interstitial O in amorphous Ga2O3, at a site where it rests at charge 0 as a peroxide ion, with O bonded to Ga at 1.97 Å, Ga at 2.01 Å, and O bonded to Ga at 1.88 Å, Ga at 2.12 Å, Fermi level at the conduction band minimum, against ½O2 | HISS (remark: a learned potential made the glass; not checked against measurements, and a related check on crystals missed; one site in one model) | formation energy (charge 0): 1.14 eV | formation energy (charge -2): -3.53 eV
MoSi2 [I4/mmm], free-standing 1.81 nm thick (110) film, 8 atomic layers, with 5.6 H atoms/nm² adsorbed in an ordered layer on the top face | PBEsol on rescaled r2SCAN geometries (remark: this method missed its lab check on elements' work functions) | work function (mean of the top and bottom faces): 4.87 eV